## Co4InO8 in C2/m
r²SCAN+U results
second-order elastic constant C44: 43.2 GPa
second-order elastic constant C55: 53.0 GPa
second-order elastic constant C66: 113 GPa
second-order elastic constant C15: 13.0 GPa
second-order elastic constant C25: -10.6 GPa
second-order elastic constant C35: 3.6 GPa

## orthorhombic La6SiN4 in No. 63
r²SCAN results
second-order elastic constant C11: 139 GPa
second-order elastic constant C12: 61.9 GPa
second-order elastic constant C13: 64.6 GPa
second-order elastic constant C22: 142 GPa
second-order elastic constant C23: 57.6 GPa
second-order elastic constant C33: 135 GPa

## monoclinic Sc3Ta2C4 in No. 12
r²SCAN results
second-order elastic constant C44: 137 GPa
second-order elastic constant C55: 119 GPa
second-order elastic constant C66: 114 GPa
second-order elastic constant C15: 33.2 GPa
second-order elastic constant C25: 9.0 GPa
second-order elastic constant C35: 41.6 GPa

## orthorhombic Ag3B5O9 in No. 19
r²SCAN results
second-order elastic constant C44: 39.0 GPa
second-order elastic constant C55: 37.1 GPa
second-order elastic constant C66: 55.9 GPa